{"compound": "monoclinic zirconia", "space_group": "P21/c, monoclinic", "system": "technetium substituting for zirconium, M_tot = 1 μ_B at q = -2, M_tot = 2 μ_B at q = -3", "method": "DD-r2SCAN", "remark": "the spin is unsure; a lower electronic state was found; one charge is never the lowest (negative U); one vibration describes it poorly; the host also self-traps holes; such values missed their lab check", "PL FWHM (0 K, hole capture, initial charge -3) [eV]": 0.42}